| compound | symmetry | functional | result |
|---|---|---|---|
| Sr<sub>2</sub>TiPtO<sub>6</sub> | Fm-3m, No. 225 | PBEsol | calculated lowest direct bandgap 1.155 eV |
| YLuK2F8 | P4/mmm | SevenNet-0 (machine-learned potential) | lowest q = 0 optical phonon frequency ν<sub>opt</sub> (minus sign if imaginary) 28.94 cm^-1 |